At the DFT-HSE06 level, P-4m2 AlInP2(001) [zincblende (100)] on I-42d ZnGeAs2(100), fit 3 (remark: not checked against measurements) shows a valence band lineup (AlInP₂ measured from ZnGeAs₂) of -0.71 eV and a conduction band lineup (AlInP₂ measured from ZnGeAs₂) of 0.43 eV.
At the r2SCAN+rVV10 with HSE06 band edges level, the tetragonal OsAl₂(001)/cubic La₂O₃(110) heterojunction shows a valence band lineup (OsAl₂ measured from La₂O₃) of 3.45 eV and a conduction band lineup (OsAl₂ measured from La₂O₃) of -0.43 eV.
At the r2SCAN+rVV10 with HSE06 band edges level, the cubic Ge(100)/cubic SnF₃(100) heterojunction shows a valence band lineup (Ge measured from SnF₃) of 3.03 eV and a conduction band lineup (Ge measured from SnF₃) of -0.27 eV.
According to r2SCAN+rVV10 with HSE06 band edges, the cubic GaN(110)/hexagonal InGaO₃(101̄2) heterojunction has a valence band lineup (GaN measured from InGaO₃) of 1.45 eV and a conduction band lineup (GaN measured from InGaO₃) of 1.16 eV.